Simulation summary

LAK + Landauer transport run on Cl at the Σ3 (112) coherent twin (symmetric tilt about [1-10]) in bcc W, substitutional solute on the W site, 2.71 atoms nm⁻² (remark: the same calculation in r2SCAN missed its lab check on pure metals' clean boundaries; may not be converged) finished: increase in resistance-area product over the clean boundary = 0.61 fΩ m², area-specific resistance = 1.71 fΩ m², electron reflection coefficient R (mean) = 55.6 %, Landauer conductance per unit area = 0.3248 ×10¹⁵ S/m²